hybrid DFT (HSE06) predicts that InNZr2 MAX phase has a DOS within ~0.2 eV of EF of 0.334 states/eV per atom.
PBEsol+SOC gives Ge2Si3Sn [P3m1] (-0.8% strain applied along the [0001] axis) a DOS within ~0.2 eV of EF of 0.084 states/eV per atom.
AM05 predicts that Ag2Ga2Y [I4/mmm] has a DOS within ~0.2 eV of EF of 0.536 states/eV per atom.
DFT (r2SCAN) predicts that ordered Hf0.5Zr1.5Ag [P4mm] has a DOS within ~0.2 eV of EF of 0.503 states/eV per atom.
DFT (r2SCAN) gives Ti4ZnC2P [P-6m2] a DOS within ~0.2 eV of EF of 0.574 states/eV per atom.
LAK gives N3RuZr2 [P-3m1] a DOS within ~0.2 eV of EF of 0.342 states/eV per atom.
WC gives CuPd2Zn [Fm-3m] (-1.6% equibiaxial strain in (110)) a DOS within ~0.2 eV of EF of 0.174 states/eV per atom and a ⟨vF⟩ of 9.506 10⁵ m/s.
DFT-LDA gives Zr3S4Te2 [P-3m1] a DOS within ~0.2 eV of EF of 0.277 states/eV per atom.
DFT (r2SCAN) gives ordered CaHf0.5Zr0.5Sb2 [P2/m] a DOS within ~0.2 eV of EF of 0.174 states/eV per atom.
hybrid DFT (HSE06) predicts that SnCSi [P3m1] has a DOS within ~0.2 eV of EF of 0.242 states/eV per atom.
DFT-LDA gives In5N4P [R3m] a DOS within ~0.2 eV of EF of 0.065 states/eV per atom.
hybrid DFT (HSE06) gives Ta2V5 [I4/mmm] (using the Ta2Nb5 cell parameters) a DOS within ~0.2 eV of EF of 1.265 states/eV per atom.